crystal  case  theory  remark  result
amorphous In-Ga-Zn oxide (In:Ga:Zn = 5:1:6)  O atom (bonded to 2 Ga and 1 Zn at 1.81 to 1.95 Å), defect-free, quenched sample 7  r2SCAN with semicore states  such values missed their lab check; a learned potential made the glass  ¹⁷O C_Q 5.43 MHz
the third transition state in the aqueous cleavage of the Si-O bond of SiF3-OSi(OH)3 (a cluster model of SiO2) by water (helped by acetic acid)  3 further explicit waters, etchant at 1 mol/L, associative path; at this point: 2 H transfers  B3LYP-D4/C-PCM  -  Si–O distance to the leaving group 1.852 angstrom; magnitude of the imaginary frequency ν‡ 577 1/cm